Computed values

Q: What does PBEsol+SOC give for UBiTe (uranium bismuth telluride) (space group P4/nmm, #129)?
A: The density of states within about 0.2 eV of the Fermi level is 1.791 states/eV per atom, the largest spin moment on one atom is 2.086 μB and the largest orbital moment on one atom, in size is 3.185 μB.

Q: What does vdW-DF-C09 give for Ni₃In₂Te₂ (nickel indium telluride) (space group C2/m, #12) (+1.5% biaxial (100) strain at constant perpendicular cell length)?
A: The density of states within about 0.2 eV of the Fermi level is 0.522 states/eV per atom, the energy relative to the unstrained cell is 5.585 meV/atom and the mean in-plane stress, positive in tension is 2.816 GPa.

Task: estimate the r2SCAN result for MoAs₂ (molybdenum arsenide) (space group Cmc2₁, #36) (+2% biaxial (001) strain at constant perpendicular cell length).
Answer: density of states within about 0.2 eV of the Fermi level 0.190 states/eV per atom, energy relative to the unstrained cell 14.53 meV/atom and mean in-plane stress, positive in tension 6.663 GPa

Task: estimate the MVS result for the Ta-V-Mn compound TaVMn (space group Imma, #74).
Answer: density of states within about 0.2 eV of the Fermi level 0.916 states/eV per atom

Task: estimate the LDA result for Hg5Cu3 (space group P4/mmm) (remark: doubtful: it relaxed to a cell whose proportions differ from the given one's by over 8%).
Answer: density of states within about 0.2 eV of the Fermi level 0.274 states/eV per atom

Task: estimate the r2SCAN+SOC result for the Lu-Pd-In compound Lu₄Pd₅In (space group P4/mmm, #123).
Answer: density of states within about 0.2 eV of the Fermi level 0.541 states/eV per atom

Task: estimate the PBEsol result for Cr2NbWN4 (space group P3m1) (+0.8% biaxial strain in the (0001) plane).
Answer: density of states within about 0.2 eV of the Fermi level 0.427 states/eV per atom, energy relative to the unstrained cell 2.123 meV/atom and mean in-plane stress, positive in tension 4.080 GPa

Task: estimate the r2SCAN+SOC result for Au₄AgSb (gold silver antimonide) (space group Cmmm, #65).
Answer: density of states within about 0.2 eV of the Fermi level 0.310 states/eV per atom

Q: What does LDA give for HfTa4MoSi4 (space group P4/m)?
A: The density of states within about 0.2 eV of the Fermi level is 0.604 states/eV per atom.

Task: estimate the SCAN result for TaCr₂B₄ (tantalum chromium boride) (space group Immm, #71).
Answer: density of states within about 0.2 eV of the Fermi level 0.641 states/eV per atom

Q: What does LDA give for ScV2 (space group P6/mmm) (+3% biaxial strain in the (0001) plane, other dimensions held)?
A: The density of states within about 0.2 eV of the Fermi level is 1.123 states/eV per atom, the mean Fermi velocity is 2.583 10⁵ m/s, the energy relative to the unstrained cell is 26.02 meV/atom and the mean in-plane stress, positive in tension is 8.533 GPa.

Task: estimate the HSE06 result for Ba2InSbP (space group P21/m).
Answer: density of states within about 0.2 eV of the Fermi level 0.337 states/eV per atom

Task: estimate the PBEsol result for the Cr-Co compound CrCo₇ (space group P4/mmm, #123) ((001) plane strained biaxially by -3%) (remark: doubtful).
Answer: density of states within about 0.2 eV of the Fermi level 1.254 states/eV per atom, spin polarisation near the Fermi level -42.84 %, largest spin moment on one atom 1.554 μB, energy relative to the unstrained cell 19.00 meV/atom and mean in-plane stress, positive in tension -10.13 GPa

Task: estimate the HSE12s result for the Be-Fe compound Be₅Fe (space group F4̄3m, #216).
Answer: density of states within about 0.2 eV of the Fermi level 0.158 states/eV per atom, spin polarisation near the Fermi level -48.31 % and largest spin moment on one atom 2.730 μB

Task: estimate the PBEsol result for a sheet of Nb2S3Te (-0.8% uniaxial strain along a shortest lattice vector).
Answer: density of states within about 0.2 eV of the Fermi level 0.765 states/eV per atom, energy relative to the unstrained cell 0.527 meV/atom and uniaxial stress, positive in tension -0.589 N/m

Task: estimate the PBEsol+SOC result for the Mn-Cu-Zn compound MnCuZn₆ (space group P4/mmm, #123).
Answer: density of states within about 0.2 eV of the Fermi level 0.347 states/eV per atom, largest spin moment on one atom 2.960 μB and largest orbital moment on one atom, in size 0.013 μB

Q: What does WC give for SrCaPt₄Sb₄ (strontium calcium platinum antimonide) (space group P4mm, #99) ((001) plane strained biaxially by +3%) (remark: doubtful)?
A: The density of states within about 0.2 eV of the Fermi level is 0.514 states/eV per atom.

Task: estimate the PBEsol result for L12 In₃Tm.
Answer: density of states within about 0.2 eV of the Fermi level 2.997 states/eV per atom, mean Fermi velocity 1.176 10⁵ m/s, spin polarisation near the Fermi level -87.28 % and largest spin moment on one atom 1.248 μB

Task: estimate the WC result for ZrAgGe₂ (zirconium silver germanide) (space group P4/nmm, #129) (remark: doubtful).
Answer: density of states within about 0.2 eV of the Fermi level 0.463 states/eV per atom

Task: estimate the HSE06 result for Sr2Zn3Al5 (space group P-4m2) (remark: doubtful).
Answer: density of states within about 0.2 eV of the Fermi level 0.303 states/eV per atom

Q: What does PBEsol give for FeMnAl2 (space group P4/mmm)?
A: The density of states within about 0.2 eV of the Fermi level is 0.797 states/eV per atom, the mean Fermi velocity is 2.670 10⁵ m/s, the spin polarisation near the Fermi level is -57.70 %, the shear modulus (Hill average) is 104.3 GPa, the Young's modulus (Hill average) is 259.0 GPa and the elastic constant C11 is 275.3 GPa.

Task: estimate the PBEsol result for the Sr-Ca-Mg-Ag compound SrCaMg₂Ag₄ (space group Pmm2, #25) ((010) plane strained biaxially by +2.4%).
Answer: density of states within about 0.2 eV of the Fermi level 0.451 states/eV per atom, energy relative to the unstrained cell 5.780 meV/atom and mean in-plane stress, positive in tension 1.689 GPa

Q: What does r2SCAN give for the Ti-Fe-Al compound Ti₂Fe₃Al (space group P4/mmm, #123) (lattice parameters set to V₂Fe₃Al values) (remark: doubtful: the average over energy may be far from the value at the Fermi level itself, and can even change the other way)?
A: The density of states within about 0.2 eV of the Fermi level is 0.809 states/eV per atom.

Q: What does SCAN give for the La-Pt-Al compound LaPt₂Al₂ (space group P4/nmm, #129)?
A: The density of states within about 0.2 eV of the Fermi level is 0.749 states/eV per atom.